Computed values

Within r²SCAN+U, quasi-harmonic to first order, Ca2NiWO6 (P21/c) is found to have a directionally averaged coefficient of linear thermal expansion α_L at 300 K from r2SCAN+U of 9.2 10⁻⁶/K, a linear expansion coefficient α averaged over 300–1000 K using r2SCAN with a Hubbard U correction of 10.6 10⁻⁶/K, a Grüneisen γ (r²SCAN+U, 300 K) of 1.54 and an isochoric thermal pressure coefficient γ_V at 300 K from r2SCAN with a Hubbard U correction of 4.30 MPa/K. Within r²SCAN+U, quasi-harmonic to first order, NiGeO3 (R-3) is found to have a directionally averaged coefficient of linear thermal expansion α_L at 300 K from r2SCAN+U of 7.3 10⁻⁶/K, a linear expansion coefficient α averaged over 300–1000 K using r2SCAN with a Hubbard U correction of 8.92 10⁻⁶/K, a Grüneisen γ (r²SCAN+U, 300 K) of 1.46 and an isochoric thermal pressure coefficient γ_V at 300 K from r2SCAN with a Hubbard U correction of 4.54 MPa/K. Within r²SCAN+U, quasi-harmonic to first order, BaTm2NiO5 (Immm) is found to have a directionally averaged coefficient of linear thermal expansion α_L at 300 K from r2SCAN+U of 11.4 10⁻⁶/K, a linear expansion coefficient α averaged over 300–1000 K using r2SCAN with a Hubbard U correction of 12.61 10⁻⁶/K, a Grüneisen γ (r²SCAN+U, 300 K) of 1.99 and an isochoric thermal pressure coefficient γ_V at 300 K from r2SCAN with a Hubbard U correction of 5.17 MPa/K. Cr₄SiSe₈ (F4̄3m) was studied in r²SCAN+U, quasi-harmonic to first order, where its directionally averaged coefficient of linear thermal expansion α_L at 300 K from r2SCAN+U equals 11.1 10⁻⁶/K, its linear expansion coefficient α averaged over 300–1000 K using r2SCAN with a Hubbard U correction equals 11.7 10⁻⁶/K, its Grüneisen γ (r²SCAN+U, 300 K) equals 1.02 and its isochoric thermal pressure coefficient γ_V at 300 K from r2SCAN with a Hubbard U correction equals 1.77 MPa/K. Within r²SCAN+U, quasi-harmonic to first order, InMnO₃ (P6₃cm) is found to have a directionally averaged coefficient of linear thermal expansion α_L at 300 K from r2SCAN+U of 7.5 10⁻⁶/K, a linear expansion coefficient α averaged over 300–1000 K using r2SCAN with a Hubbard U correction of 9.0 10⁻⁶/K, a Grüneisen γ (r²SCAN+U, 300 K) of 1.45 and an isochoric thermal pressure coefficient γ_V at 300 K from r2SCAN with a Hubbard U correction of 4.02 MPa/K. Within r²SCAN+U, quasi-harmonic to first order, NiLi₂O₂ (P3̄m1) is found to have a directionally averaged coefficient of linear thermal expansion α_L at 300 K from r2SCAN+U of 14.8 10⁻⁶/K, a linear expansion coefficient α averaged over 300–1000 K using r2SCAN with a Hubbard U correction of 18.1 10⁻⁶/K, a Grüneisen γ (r²SCAN+U, 300 K) of 1.468 and an isochoric thermal pressure coefficient γ_V at 300 K from r2SCAN with a Hubbard U correction of 5.27 MPa/K. Within r²SCAN+U, quasi-harmonic to first order, Sc₈Ni₂BaO₁₅ (Cmc2₁) is found to have a directionally averaged coefficient of linear thermal expansion α_L at 300 K from r2SCAN+U of 7.8 10⁻⁶/K, a linear expansion coefficient α averaged over 300–1000 K using r2SCAN with a Hubbard U correction of 9.21 10⁻⁶/K, a Grüneisen γ (r²SCAN+U, 300 K) of 1.32 and an isochoric thermal pressure coefficient γ_V at 300 K from r2SCAN with a Hubbard U correction of 3.52 MPa/K. Within r²SCAN+U, quasi-harmonic to first order, Mn₃Ni₂O₈ (C2/m) is found to have a directionally averaged coefficient of linear thermal expansion α_L at 300 K from r2SCAN+U of 6.4 10⁻⁶/K, a linear expansion coefficient α averaged over 300–1000 K using r2SCAN with a Hubbard U correction of 8.17 10⁻⁶/K, a Grüneisen γ (r²SCAN+U, 300 K) of 0.94 and an isochoric thermal pressure coefficient γ_V at 300 K from r2SCAN with a Hubbard U correction of 2.76 MPa/K. GaFeBi₂O₆ (P1) was studied in r²SCAN+U, quasi-harmonic to first order, where its directionally averaged coefficient of linear thermal expansion α_L at 300 K from r2SCAN+U equals 2.0 10⁻⁶/K, its linear expansion coefficient α averaged over 300–1000 K using r2SCAN with a Hubbard U correction equals 3.1 10⁻⁶/K, its Grüneisen γ (r²SCAN+U, 300 K) equals 0.19 and its isochoric thermal pressure coefficient γ_V at 300 K from r2SCAN with a Hubbard U correction equals 0.46 MPa/K. Within r²SCAN+U, quasi-harmonic to first order, cubic NiO is found to have a directionally averaged coefficient of linear thermal expansion α_L at 300 K from r2SCAN+U of 9.8 10⁻⁶/K, a linear expansion coefficient α averaged over 300–1000 K using r2SCAN with a Hubbard U correction of 11.3 10⁻⁶/K, a Grüneisen γ (r²SCAN+U, 300 K) of 1.66 and an isochoric thermal pressure coefficient γ_V at 300 K from r2SCAN with a Hubbard U correction of 6.03 MPa/K. Experimentally, it has a linear thermal expansion coefficient of 14 10⁻⁶/K. Experimentally, NiO (trigonal, R-3m) has a Grüneisen parameter of 1.391 (single crystal, 296 K, ultrasonic pulse). Within r²SCAN+U, quasi-harmonic to first order, Cu₃BaO₄ (Cmmm) is found to have a directionally averaged coefficient of linear thermal expansion α_L at 300 K from r2SCAN+U of 11.2 10⁻⁶/K, a linear expansion coefficient α averaged over 300–1000 K using r2SCAN with a Hubbard U correction of 12.3 10⁻⁶/K, a Grüneisen γ (r²SCAN+U, 300 K) of 0.93 and an isochoric thermal pressure coefficient γ_V at 300 K from r2SCAN with a Hubbard U correction of 2.12 MPa/K. inverse spinel Fe₂NiO₄ (Imma) was studied in r²SCAN+U, quasi-harmonic to first order, where its directionally averaged coefficient of linear thermal expansion α_L at 300 K from r2SCAN+U equals 5.9 10⁻⁶/K, its linear expansion coefficient α averaged over 300–1000 K using r2SCAN with a Hubbard U correction equals 7.4 10⁻⁶/K, its Grüneisen γ (r²SCAN+U, 300 K) equals 1.12 and its isochoric thermal pressure coefficient γ_V at 300 K from r2SCAN with a Hubbard U correction equals 3.39 MPa/K. When Fe2NiO4 (Fd-3m) is measured, the Grüneisen parameter is 1.24. When Fe2NiO4 (spinel, Fd-3m) is measured, the linear thermal expansion coefficient is 10 10⁻⁶/K.